## amorphous InGaZnO4, O atom (bonded to 2 In, 1 Ga and 1 Zn; to 3 In and 1 Ga without the defect; 2.83 Å from the defect) at an O vacancy holding one H (charge -1; as H on metal; the missing O was bonded to 2 In and 1 Zn; nearest metals In at 1.9 Å, Zn at 2.2 Å, In at 2.2 Å, Ga at 3.3 Å and Ga at 3.6 Å)
LAK on r2SCAN geometries results
remark: such values missed their lab check; a learned potential made the glass; it may ionize in a larger cell; metals trap two of the electrons, and in HSE06 such forms are almost never as stable as charge +1; includes a lasting rearrangement of the glass
¹⁷O QCC (C_Q): 3.35 MHz

## monoclinic zirconia, As incorporated on the Zr sublattice (As$_{Zr}$), charge -2, spin 1/2, about C1 symmetry, nucleus: Zr with 7 O at 2.06 to 2.28 Å, 3.16 Å from the atom with the most spin
hybrid DFT (HSE06) results
remark: this charge is never the stable one; the isotropic part is numerically unsure by about 3 MHz; the isotropic part lacks core polarization
smallest-magnitude principal value of the ⁹¹Zr hyperfine tensor: 4.61 MHz
⁹¹Zr hyperfine interaction tensor eigenvalue of second-largest magnitude: 5.19 MHz
A(⁹¹Zr) principal value (largest in magnitude): 5.90 MHz

## pristine AlN (10$\bar{1}$0) facet, N atom (in C4H13N2Si; bonded to 2 C and Si, and to Al of the surface) of reacted SiH(NMe2)3 (split into C4H13N2Si (on Al and N) and C2H6N (on Al)), adsorbate coverage of 1.08 per nm²
r2SCAN ΔSCF on r2SCAN+rVV10 geometries results
remark: not checked against measurements; other products may be lower
N 1s core-level shift relative to N bonded to 2 C and Si in gas-phase SiH(NMe2)3: 0.61 eV
initial-state N 1s binding-energy shift vs. N bound to 2 C and Si in gas-phase tris(dimethylamino)silane (TDMAS): 2.00 eV
final-state (screening) part of the N 1s shift (relative to N bonded to 2 C and Si in gaseous SiH(NMe2)3): -1.39 eV

## gas-phase reaction Ta(NtBu)I3 → Ta(NtBu)I2 + I
a collision-limit estimate on PBE0-D3(BJ) results
remark: not checked against measurements
upper bound on log10(k∞/s⁻¹) at 200 °C: -18.7
upper bound on log10(k∞/s⁻¹) at 300 °C: -12.3
upper bound on log10(k∞/s⁻¹) at 400 °C: -7.8

## Si substituting for Co at the coincidence interface of Si-terminated CoSi2(111) with Si-terminated 3C-SiC(111), antisite areal density 1/1.10 nm⁻², 9:13 coincidence-site supercell, twisted by 13.9°, with 1.5% and 1.5% strain on SiC
DFT (r2SCAN) results
remark: this method missed its lab check; an idealized interface, with no sites tried inside the SiC
Rice–Wang change in the work of separation per antisite atom on the CoSi$_{2}$ fracture surface (negative if embrittling): -1.49 eV
change in W$_{sep}$ per unit area, antisite on the CoSi$_{2}$ side after fracture: -0.22 J m-2

## polar Pca2₁ phase of Hf$_{0.5}$Zr$_{0.5}$O$_{2}$ with 6.25 cat.% Mg and compensating vacancies on 3.12% of O sites, (001) film, ε$_{xx}$ = ε$_{yy}$ = -2%, single SQS cell (Hf$_{15}$Zr$_{15}$Mg$_{2}$O$_{62}$)
HSE06 on r2SCAN+rVV10 geometries results
remark: not checked against measurements
calculated bandgap (counting any defect levels): 5.45 eV

## solid Al(C8H13O3)3 (C8H13O3 has SMILES CC([O-])=CC(=O)OC(C)(C)C), molecular crystal in the P21/c structure, primitive cell of 4 formula units
rev-vdW-DF2 results
remark: this method missed its lab check on differences between like compounds; the volume may be wrong, to judge by measurements; this functional's sublimation energies depend on the pseudopotentials
ΔE$_{sub}$ (static, no vibrations): 160.2 kJ/mol
enthalpy of sublimation at 298 K, estimated as the static sublimation energy minus 2RT: 155.3 kJ/mol
rigid-molecule static sublimation energy (in-crystal molecular geometry): 173.3 kJ/mol
molecular relaxation energy (gas-phase minimum minus isolated molecule at its crystal geometry): -13.0 kJ/mol

## amorphous In-Ga-Zn oxide (In:Ga:Zn = 1:3:2), O atom (bonded to 2 Ga and 2 Zn; to 2 Ga and 1 Zn without the defect; 3.83 Å from the defect) at interstitial H (charge -1; as H on metal; nearest metals Ga at 1.6 Å, Zn at 2.0 Å, Ga at 2.6 Å, Ga at 2.9 Å and Ga at 3.0 Å)
DFT (r2SCAN) results
remark: not checked against measurements; a learned potential made the glass; usually not the lowest form at this charge; without the cell's charged background, about 0.2 eV higher per unit of positive charge; with the core hole its sign may differ
O 1s BE shift (initial state only) vs. mean O BE of the defect-free film: -0.08 eV
O 1s BE shift (initial state only, same atom, defective minus pristine): -0.18 eV